Calculated properties

When a substrate-free layer, 1.84 nm thick, parallel to the (110) plane of Co (Fm-3m) (at 300 K, for charge transport in the [1-10] direction in a slab of 15 atomic planes) is calculated with r2SCAN on rescaled PBEsol geometries (remark: not checked against measurements; a lower magnetic state may have been missed), the ballistic conductance divided by width (G_b/W) is 28.4 G₀/nm, the ballistic electrical conductance divided by cross-section area is 1.18 ×10¹⁵ S/m², the ballistic conductance per unit area normalised by its bulk value is 0.909, the relative conductivity σ/σ_bulk (constant-τ approximation, same τ for both) is 0.901 and the G↑/(G↑ + G↓) in the ballistic limit (↑ = majority spin) is 50 %. We ran HSE on a Si_Hf-H_i pair in monoclinic HfO2 (total magnetic moment 1 μB for q = 0 and 0 μB for q = -1) (remark: one charge is never the lowest (negative U); one vibration describes it poorly; the host also self-traps holes; from an extrapolated curve; such barriers missed their lab check, and real ones can be far lower) and found that its classical barrier for hole capture at charge state -1 (configuration-coordinate diagram) is 0.02 eV. We ran r²SCAN on the bound F–vacancy pair, with the vacancy on the N site, in Nb4N3 (I4/mmm) (most stable of the nonequivalent N vacancy sites, F neighboring 6 Nb) and found that its nearest F–Nb separation is 2.33 Å and its distance from F to the nearest ideal N lattice site (vacant) is 0.00 Å. When O vacancy in the vicinity of the a-SiO2/a-La2O3 interface (z = 2.4 Å into a-La2O3 (z = 0 at interface 1), bonding neighbors: 3 La) is calculated with HSE (remark: one site in one model; shallow levels aren't counted; a charge that is stable in HSE06 wasn't tried in r2SCAN; a lower structure may be missing; a broken-symmetry spin state), the stable defect charge at E_F − E_V = 0, with E_V that of a-La2O3 is 2 e and the thermodynamically stable charge state for E_F at the a-La2O3 CBM is -2 e. When the band of the Si-O stretch of OH bonded to Hf and Si (one mode per cell) at the reacting site before the step O-HfI3* + H2S → O-HfI2(SH)* + HI (earlier: HfI4 binds at O-H and loses I as HI) on α-cristobalite SiO2(101) with 4.9 single silanols per nm² (1.6 nm² cell) is calculated with rev-vdW-DF2 (remark: not checked against measurements; less sure, as it couples to atoms that were held), the IR band intensity per simulation cell (electric field along the surface normal) is 48 km/mol. When the aqueous process that converts H2O + Ga(OH)2(NHGaCl2(H2O))(H2O) to Ga(OH)2(NH2)(H2O) + GaCl2(OH)(H2O) (1 mol dm⁻³ in pure water, undissociated forms, no explicit solvent) is calculated with ωB97M-V/SMD//B3LYP-D4 (remark: checked against only a few measurements), the reaction Gibbs energy Δ_rG at 25 °C is -2.2 kJ/mol and the reaction electronic energy is 25.1 kJ/mol. We ran transition-state theory on r2SCAN on r2SCAN+rVV10 geometries on one triplet O2 molecule in amorphous SnO2 (remark: not checked against measurements; a learned potential made the glass; the search can miss sites where the gas takes an electron or reacts; uncertain by an order of magnitude or more; a real film may be far more permeable; in some cells the gas is partly an ion, which semilocal DFT favours, or some of the gas's spin passes to the glass, or a lower path may be missing, or what the saddle joins is unconfirmed, or the barrier is only a lower bound for its path, or the top is approximate, as no saddle converged, or one of the path's saddles is unconfirmed, so the barrier may be too low) and found that its median log10 gas permeability over 5 cells (mol·m⁻¹·s⁻¹·Pa⁻¹, dilute limit, 25 °C) is -85.3, its median log10 gas permeability over 5 cells (mol·m⁻¹·s⁻¹·Pa⁻¹, dilute limit, 200 °C) is -59.7 and its median log10 gas permeability over 5 cells (mol·m⁻¹·s⁻¹·Pa⁻¹, dilute limit, 400 °C) is -46.7. When H_i in molybdenite (MoS2) (P63/mmc) (total magnetic moment 0 μB for q = +1 and 1 μB for q = 0) is calculated with r²SCAN (remark: one vibration describes it poorly; from an extrapolated curve; such barriers missed their lab check, and real ones can be far lower), the E_b,n (classical, CC diagram, q = +1 before capture) is 0.03 eV, the Marcus barrier for electron capture in charge state +1 is 0.02 eV and the hole capture barrier from Marcus theory (initial charge state 0) is 0.01 eV. We ran r²SCAN on an O atom (bonded to 3 Ga; 3.91 Å from the defect) at interstitial H (charge -1; as a hydroxyl; nearest metals Ga at 2.3 Å, Ga at 2.5 Å, In at 2.5 Å, Ga at 2.9 Å and In at 3.0 Å) in amorphous In-Ga oxide (In:Ga = 1:2) (remark: such values missed their lab check; a learned potential made the glass; metals trap two of the electrons, and in HSE06 such forms are almost never as stable as charge +1; includes a lasting rearrangement of the glass) and found that its ¹⁷O NMR quadrupolar coupling parameter C_Q is 5.84 MHz and its electric field gradient asymmetry parameter is 0.18. Experiment gives W (Im-3m) a mean surface energy of 2.9 J/m² (crystal-vapor). We ran r2SCAN+rVV10 on rescaled PBEsol geometries on the (855) surface of W (Im-3m) (unreconstructed (211) vicinal) (remark: not checked against measurements; run without spin, though a magnetic state lies lower) and found that its γ_surf is 4.21 J m-2. We ran rev-vdW-DF2 on bulk solid ZnBr2 (framework structure, space group I41/acd, 16 formula units per primitive cell) (remark: this method missed its lab check on differences between like compounds; melting and decomposition are ignored; this functional's sublimation energies depend on the pseudopotentials) and found that its log10 of the vapor pressure in Pa at 25 °C is -8.3, its log10 of the vapor pressure in Pa at 250 °C is 1.1, its log10 of the vapor pressure in Pa at 300 °C is 2.2, its log10 of the vapor pressure in Pa at 350 °C is 3.0 and its T_sub(P_vap = 1 Torr) is 572 K. When the bound Cl–vacancy pair, with the vacancy on the O site, in IrO2 (P42/mnm) is calculated with r2SCAN+rVV10 on rescaled r2SCAN geometries (remark: not checked against measurements), the log₁₀(N_vac/N_host) for a trapped Cl fraction of 0.5 at T = 100 °C is -89.8, the log₁₀(N_vac/N_host) for a trapped Cl fraction of 0.5 at T = 400 °C is -49.6 and the log₁₀(N_vac/N_host) for a trapped Cl fraction of 0.5 at T = 800 °C is -30.9. When a La_Zr-Ta_Hf pair in HfZrO4 (Pc) (polar orthorhombic phase, Hf and Zr in alternate (001) planes, charge +1, spin 1/2, about C1 symmetry, nucleus: Hf with 7 O at 2.02 to 2.28 Å, 4.02 Å from the atom with the most spin) is calculated with HSE (remark: a lower, rearranged state exists), the Voronoi atomic spin population ρ is 0.008 electrons, the PAW-sphere p spin population of the atom is 0.003 electrons and the d-projected spin magnetization within the atom's PAW sphere is 0.003 electrons. When a B_Si-Mg_Si pair in 4H-SiC (P63mc) (lowest-energy structure taken separately for each charge) is calculated with r²SCAN (remark: the spin is unsure; not checked against measurements), the (0/-) acceptor level above the valence band is 0.38 eV, the pressure coefficient of ε(0/-1) − E_V is 1 meV/GPa and the pressure coefficient of the (0/-1) transition level relative to the conduction band, as depth below the CBM is 1 meV/GPa. When F_O in zircon-type ZrSiO4 (charge 0, spin 1/2, about Cs symmetry, nucleus: Zr with 7 O at 2.06 to 2.28 Å and 1 F at 2.28 Å, 3.91 Å from the atom with the most spin) is calculated with r2SCAN on HSE06 geometries (remark: not checked against measurements; this charge is never the stable one), the ⁹¹Zr nuclear quadrupole coupling constant (NQCC) is -34.7 MHz. We ran HSE06 ΔSCF on r2SCAN+rVV10 geometries on an O atom (in C4H10AlO; bonded to C and Al, and to Si of the surface) of reacted AlMe2(OiPr) (split into C4H10AlO (on Ge and Si) and CH3 (on Si)) on (100)-oriented Si0.5Ge0.5 with a bare surface (tilted dimers, p(2×2) superstructure) (coverage 0.82 × 10¹⁴ cm⁻²) (remark: its lab check passed, but had no case like this; one random arrangement of the alloy; other products may be lower) and found that its O 1s core ionization energy (relative to the vacuum level of the surface with no adsorbate, calibrated using one experimental peak) is 538.00 eV. When an O atom (bonded to C and Si, and to Al of the surface) of intact adsorbed SiPh(OMe)3 on amorphous Al2O3 bearing 7.2 OH groups per square nanometer (coverage 0.45 × 10¹⁴ cm⁻²) is calculated with PBEsol ΔSCF on r2SCAN+rVV10 geometries (remark: not checked against measurements; one small patch, and a learned potential made the glass; the surface is metastable, as it has a lower form), the core-level O 1s binding-energy shift (relative to O bonded to C and Si in gaseous SiPh(OMe)3, 1.42 and 1.63 Å from its heavy neighbours) is 0.92 eV. When P substituting for Al at the coincidence interface of Al-terminated θ-CuAl2(001) with Ti(0001) (solute coverage 1 atom per 1.08 nm², 3:15 coincidence cell, 15° rotation, Ti strained 0.1% and -3.6%) is calculated with r²SCAN (remark: this method missed its lab check; an idealized interface, with no sites tried inside the Ti; the partner has distorted; may depend strongly on the coverage; the host has moments that may be an artifact; the interface was relaxed in a higher electronic state; the conductor would break within itself first; the fracture surfaces are metastable), the Rice-Wang ΔW_sep per solute, solute retained on the cleaved CuAl2 surface (< 0 embrittling) is 0.79 eV and the change in work of separation per unit area, solute on the CuAl2 fracture surface is 0.12 J m-2. We ran ωB97M-V/SMD//B3LYP-D4 on F⁻-induced Si–Si bond scission in the silicon model cluster Si(SiH3)(OH)2–SiH3 in water (explicit solvation by 2 further H2O, 1 mol dm⁻³ etchant, by an associative mechanism) (remark: this method missed its lab check) and found that its ΔE_elec of the product complex vs. separated reactants is -148.1 kJ/mol. When an O atom (bonded to 1 In, 1 Ga and 1 Zn; to 1 In, 1 Ga and 2 Zn without the defect; 3.95 Å from the defect) at an O vacancy holding one H (charge -1; as H on metal; the missing O was bonded to 2 Ga and 2 Zn; nearest metals Zn at 1.3 Å, Ga at 1.9 Å, Ga at 2.4 Å, Zn at 2.5 Å and Zn at 2.9 Å) in a-InGaZnO (In:Ga:Zn = 1:1:4) is calculated with r²SCAN (remark: such values missed their lab check; a learned potential made the glass; metals trap two of the electrons, and in HSE06 such forms are almost never as stable as charge +1), the ¹⁷O NMR quadrupolar coupling parameter C_Q is 5.77 MHz and the electric field gradient asymmetry parameter is 0.71. We ran rev-vdW-DF2 on the band of the La-O stretch of O bonded to Hf and three La (mixed with the La-O stretch of OH bonded to three La; the lower in wavenumber of 2 such; one mode per cell) at the reacting site after the step O-H* + O-HfCl3* → (O)2HfCl2* + HCl (earlier: HfCl4 binds at O-H and loses Cl as HCl) on hexagonal La2O3(0001) hydroxylated to 10.0 OH groups per nm² (lateral cell size 1.2 nm²) (remark: one of several forms of this termination; the product may have lower forms) and found that its mean bond length ⟨r⟩ of the stretching bonds is 2.597 Å. We ran r2SCAN+rVV10 on a Pt atom (in C9H15Pt; bonded to 8 C) of the adsorbed product of the step Pt(MeCp)Me3 → C9H15Pt* + H* (Pt(MeCp)Me3 dissociates at a C-H bond of the ring's methyl) on bare Pt(111) surface (coverage 0.94 × 10¹⁴ cm⁻²) (remark: the program warned about the relaxation's electronic state; the product may have lower forms) and found that its Pt-C bond length (min) is 2.05 Å, its Pt-C bond length (max) is 2.49 Å and its vertical offset Δz from the highest non-H atom of the pre-adsorption surface is 4.5 Å. We ran HSE06 on r2SCAN+rVV10 geometries on polar orthorhombic (Pca21) Hf0.5Zr0.5O2 (+1% biaxially strained (101) film, disorder represented by a single Hf16Zr16O64 SQS, concerted polarization flip, polar and spacer layers exchanging roles) (remark: not checked against measurements; may be too low, as this method's own top may lie elsewhere; another path to the same state is lower) and found that its polarization switching barrier is 43.1 meV per formula unit. When an In atom (bonded to 6 O; 2.61 Å from the defect) (the lower in shift of 2 such) at interstitial H (charge -1; as a hydroxyl; nearest metals Zn at 2.5 Å, In at 2.6 Å, In at 2.6 Å, In at 2.7 Å and In at 3.1 Å) in amorphous indium zinc oxide with an atomic In:Zn ratio of 5:1 is calculated with r²SCAN (remark: not checked against measurements; a learned potential made the glass; it may ionize in a larger cell; metals trap two of the electrons, and in HSE06 such forms are almost never as stable as charge +1; includes a lasting rearrangement of the glass; without the cell's charged background, about 0.2 eV higher per unit of positive charge; with the core hole its sign may differ), the In 1s XPS binding energy shift (initial-state approximation) referenced to the mean of all In sites in the defect-free film is 0.04 eV and the initial-state contribution to the In 1s binding energy shift, referenced to the same atom with no defect present is 0.08 eV. We ran HSE on Al on Ti's site next to F on O's site in rutile TiO2 (P42/mnm) (charge -1, spin 1/2, about C1 symmetry, nucleus: Al with 5 O at 1.87 to 1.95 Å and 1 F at 1.91 Å, part of the defect, 3.48 Å from the atom with the most spin) and found that its ²⁷Al quadrupolar coupling constant is -5.01 MHz, its asymmetry parameter η is 0.08 and its Voronoi atomic spin population ρ is 0.000 electrons. When the first intermediate in the aqueous cleavage of the Si-O bond of Si(OH)F2-OSiH3 (a cluster model of SiO2) by HF (6 further explicit waters, etchant at 1 mol/L, associative path; at this point: adduct) is calculated with B3LYP-D4/C-PCM, the interatomic distance r(Si-O) for the bond to the departing group is 1.665 Å. When the gas-phase dissociative ionization e⁻ + GaCl2(hmds) → GaCl(hmds) + Cl⁺ + 2 e⁻ (hmds: bis(trimethylsilyl)amido) is calculated with r2SCAN-D4//ωB97X-D3(BJ) (remark: not checked against measurements), the thermochemical threshold at 0 K is 17.29 eV. When the intermediate in the aqueous cleavage of the Si-H bond of Si(SiH3)F2-H (a cluster model of silicon) by HF with H3O⁺ (3 further explicit waters, etchant at 1 mol/L, its parts already together, associative path; at this point: adduct) is calculated with B3LYP-D4/C-PCM, the interatomic distance r(Si-H) for the bond to the departing group is 1.477 Å. When Al-terminated Al3Ta(110) with H at the transition state for inward diffusion (1.4 H/nm², most stable subsurface site at depth ≤ 2.15 Å ↔ most stable site at depth 2.15–5 Å) is calculated with rev-vdW-DF2, the height h of H above the top atoms of the bare surface is -1.68 Å, the nearest-neighbor H–Al distance is 1.78 Å, the nearest-neighbor H–Ta distance is 1.86 Å and the atoms-in-molecules (AIM) charge of hydrogen is -1.04 e. We ran RPBE on an O vacancy near the interface of SiO2 on the polar faces of Al0.25Ga0.75N (1.1 Å into the amorphous SiO2 from interface 2, the N face, (000-1), of Al0.25Ga0.75N against SiO2, total charge 0, reaction: Si-Si + H2O → Si-OH + H-Si) (remark: one path at one site in one model; the bonds that change differ from those named; an end point may not be fully relaxed; more than one step, with one saddle converged; not checked against measurements) and found that its ΔE_TS vs. neutral site + H2O(g) is 2.40 eV. When rutile GeO2 (P42/mnm) with a 1.04% F fraction on the O sublattice (7.5×10²⁰ cm⁻³) (neutral dopants arranged periodically, fixed undoped r2SCAN cell, without spin-orbit interaction) is calculated with LAK on r2SCAN geometries (remark: the same calculation in HSE06 missed its lab check), the computed shift in bandgap energy from the undoped to the doped crystal (host-like band edges) is -0.044 eV. We ran PBE0-D3(BJ)//ωB97X-D3(BJ) on the reactant complex of the gas-phase abstraction Ru(C2H5)Cp(CO)2 + O → Ru(CH3CH)Cp(CO)2 + OH (on the triplet surface) (remark: not checked against measurements) and found that its ΔH_298 with respect to the isolated reactants is -34.4 kJ/mol.